Calculated properties

We ran HSE06 on r2SCAN geometries on an O atom (bonded to 2 In and 1 Zn; 2.64 Å from the defect) at interstitial H (charge +1; as a hydroxyl; nearest metals Zn at 2.2 Å, Ga at 2.4 Å, In at 2.7 Å, Ga at 2.8 Å and In at 2.9 Å) in a-InGaZnO₄ (remark: such values missed their lab check; a learned potential made the glass) and found that its quadrupole coupling C_Q of ¹⁷O is 4.38 MHz.